Simulation summary

Ba₅SiO₄Br₆ (barium bromosilicate) (C2/c), (121̄)-oriented surface, outermost layer Si, subsurface BaOBr₂ by r2SCAN+rVV10 -> filled surface states above valence top 0.59 eV, empty surface states below conduction bottom 0.75 eV, tensile surface stress averaged over directions 0.1 N/m
MgAlON (Pca21), (100) surface, ending in MgAlN over O by DFT-r2SCAN -> filled surface states above valence top 0.51 eV, empty surface states below conduction bottom 0.50 eV, tensile surface stress averaged over directions -1.3 N/m